First-principles data

1. Si (elemental silicon), substitutional Au dopant (Au$_{Si}$), charge 0, spin 1/2, about C1 symmetry, nucleus: Si with 3 Si at 2.30 to 2.36 Å and 1 Au at 2.38 Å, 3.95 Å from the atom with the most spin: r²SCAN on HSE06 geometries (remark: not the lowest state that a search found; the ground state is unsure; rough, as it's sensitive to the k-mesh; the isotropic part lacks core polarization) isotropic part of the ²⁹Si hyperfine tensor -17.2 MHz, ²⁹Si anisotropic hyperfine parameter b (with A∥ = a + 2b) -6.77 MHz